DFT results

We ran r2SCAN + spin-orbit coupling on free carriers (electrons) in ZnPdTeO6 (space group P-31c) and found that its highest power factor over relaxation time (300 K) is 24 ×10¹⁰ W/(m K² s), its highest power factor over relaxation time (600 K) is 37 ×10¹⁰ W/(m K² s) and its highest power factor over relaxation time (900 K) is 41 ×10¹⁰ W/(m K² s).

We ran HSE06 + spin-orbit coupling on holes in the valence band of Ba3GeO5 (space group P-43m) and found that its Seebeck coefficient at 600 K (doping 1e+18 per cm³) is 824 μV/K, its Seebeck coefficient at 600 K (doping 1e+19 per cm³) is 626 μV/K, its Seebeck coefficient at 600 K (doping 1e+20 per cm³) is 428 μV/K and its Seebeck coefficient at 600 K (doping 1e+21 per cm³) is 228 μV/K.